Q: What does r2SCAN give for FeCoAl$_2$ (space group P4/mmm)?
A: The ΔE$_f$ is -0.35 eV/atom.

Task: estimate the r2SCANh result for Sr$_{16}$Au$_2$Zr$_3$Ti$_{11}$O$_{48}$ (space group P1).
Answer: ΔE$_f$ -3.20 eV/atom

Q: What does r2SCAN give for Sc$_9$Zr$_4$Re$_{23}$ (space group P31m)?
A: The ΔE$_f$ is -0.37 eV/atom.

Task: estimate the r2SCAN result for Rb3CuZn2Mo4O16 (space group I-42d).
Answer: ΔE$_f$ -2.04 eV/atom

Q: What does r2SCAN+U+rVV10 give for Fe2O(NO3)4 (space group C2)?
A: The ΔE$_f$ is -0.63 eV/atom.

Task: estimate the r2SCAN+rVV10 result for Sr$_8$Au$_2$Se$_7$ (space group R$\bar{3}$m) (spin polarisation off).
Answer: ΔE$_f$ -2.07 eV/atom

Q: What does r2SCAN give for Hf$_{16}$AgC$_{12}$S$_8$ (space group R$\bar{3}$m)?
A: The ΔE$_f$ is -1.23 eV/atom.

Q: What does r2SCAN+rVV10 give for LiSmS$_2$ (space group C2/m)?
A: The ΔE$_f$ is -2.05 eV/atom.

Q: What does r2SCAN+rVV10 give for CsIn$_2$GaTh$_3$Te$_3$ (space group Cm)?
A: The ΔE$_f$ is -1.01 eV/atom.

Task: estimate the r2SCAN result for Ba7Pt5 (space group C2/m).
Answer: ΔE$_f$ -0.77 eV/atom

Q: What does PBEsol give for PaNb$_{27}$V$_{26}$C$_{54}$ (space group P$\bar{3}$m1)?
A: The ΔE$_f$ is -0.51 eV/atom.

Q: What does r2SCAN give for Hf$_4$Ta$_2$Sn$_3$C$_4$ (space group P6$_3$/mmc)?
A: The ΔE$_f$ is -0.70 eV/atom.

Q: What does r2SCAN give for Sr$_2$LaN$_2$Cl (space group P$\bar{3}$m1)?
A: The ΔE$_f$ is -1.62 eV/atom.

Q: What does r2SCAN give for Pt3CuSn4 (space group P-3m1)?
A: The ΔE$_f$ is -0.46 eV/atom.

Q: What does r2SCAN give for Ni$_{11}$Pt$_{20}$Cu$_4$Au$_4$Zn$_3$ (space group Cmmm)?
A: The ΔE$_f$ is -0.19 eV/atom.

Task: estimate the r2SCAN result for Pt$_2$Ga$_3$Al (space group Pn$\bar{3}$m).
Answer: ΔE$_f$ -0.71 eV/atom

Task: estimate the rev-vdW-DF2 result for BiSn$_5$Se$_6$ (space group P2$_1$/m).
Answer: ΔE$_f$ -0.41 eV/atom

Q: What does r2SCAN+rVV10 give for Li$_2$Sr$_3$CuAs$_3$ (space group Cmcm)?
A: The ΔE$_f$ is -1.11 eV/atom.

Task: estimate the r2SCAN result for Ho$_2$PdSn$_6$ (space group Cmmm).
Answer: ΔE$_f$ -0.54 eV/atom

Q: What does r2SCAN give for TlGe$_{23}$Si$_{11}$O$_{68}$(AsO$_4$) (space group P1)?
A: The ΔE$_f$ is -2.05 eV/atom.

Task: estimate the r2SCAN result for BaCuAl$_3$Si$_3$O$_{12}$ (space group P$\bar{3}$).
Answer: ΔE$_f$ -2.98 eV/atom

Task: estimate the r2SCAN result for La$_2$CdAs$_2$P$_2$ (space group P$\bar{1}$).
Answer: ΔE$_f$ -1.04 eV/atom

Task: estimate the r2SCAN result for TiNb$_3$Co$_4$Ge$_4$ (space group P$\bar{4}$3m).
Answer: ΔE$_f$ -0.48 eV/atom

Q: What does r2SCAN give for Ti8C2N3 (space group R-3m)?
A: The ΔE$_f$ is -1.31 eV/atom.

Q: What does r2SCAN give for L21 ScAu$_2$In?
A: The ΔE$_f$ is -0.69 eV/atom.

Task: estimate the r2SCAN+rVV10 result for AgTa$_3$V$_2$O$_{13}$ (space group C2).
Answer: ΔE$_f$ -2.65 eV/atom

Task: estimate the r2SCAN result for Ag$_2$Al$_4$AsPS$_4$ (space group Pmc2$_1$).
Answer: ΔE$_f$ -0.81 eV/atom

Task: estimate the r2SCAN result for Hf$_2$MoAl$_3$ (space group R$\bar{3}$m).
Answer: ΔE$_f$ -0.45 eV/atom

Q: What does r2SCAN give for BaLuHO$_2$ (space group Imma)?
A: The ΔE$_f$ is -2.65 eV/atom.

Q: What does r2SCAN give for ZrZnAlGe (space group I-4m2)?
A: The ΔE$_f$ is -0.43 eV/atom.

Q: What does r2SCAN+rVV10 give for Ge2(SO3)(SeO3)3 (space group R-3)?
A: The ΔE$_f$ is -1.22 eV/atom.

Task: estimate the r2SCAN+rVV10 result for MoO$_3$-II.
Answer: ΔE$_f$ -2.07 eV/atom
Experimentally, MoO3 (Pnma) has a formation enthalpy of -744.6 kJ/mol (298 K).